Computed values

compound  symmetry  theory  result  measured
orthorhombic YCuMgS3  Cmcm, no. 63  r²SCAN  crystallographic density Dx 4.17 g/cm³; E_compound − E_competing phases 54 meV/atom; cohesive energy per atom 4.67 eV per atom  -
orthorhombic TeF4  P212121, no. 19  r²SCAN  crystallographic density Dx 4.34 g/cm³; E_compound − E_competing phases -191 meV/atom; cohesive energy per atom 3.39 eV per atom  density = 4.22 g/cm³ (orthorhombic, single crystal, pycnometry)
rhombohedral K3NaMgCl6  R-3c, no. 167  r²SCAN  crystallographic density Dx 2.17 g/cm³; E_compound − E_competing phases -9 meV/atom; cohesive energy per atom 3.41 eV per atom  -
rhombohedral K4BaBi2  R3m, no. 160  r²SCAN  crystallographic density Dx 3.86 g/cm³; cohesive energy per atom 2.09 eV per atom  -
CsCuTe  P63/mmc  r²SCAN+rVV10  crystallographic density Dx 5.47 g/cm³; E_compound − E_competing phases 44 meV/atom; cohesive energy per atom 3.16 eV per atom  -
W4SnB2  I4/mcm  r²SCAN  crystallographic density Dx 13.92 g/cm³; E_compound − E_competing phases 624 meV/atom; cohesive energy per atom 6.39 eV per atom; total DOS at the Fermi energy 0.51 per eV per atom  -
ReAl  Pm-3m  r²SCAN  crystallographic density Dx 12.60 g/cm³; cohesive energy per atom 5.57 eV per atom; total DOS at the Fermi energy 1.033 per eV per atom  -
monoclinic SnSO4  P21/m, no. 11  r²SCAN+rVV10  crystallographic density Dx 4.09 g/cm³; E_compound − E_competing phases 65 meV/atom; cohesive energy per atom 4.49 eV per atom  SnSO4 (Pnma): density = 4.15 g/cm³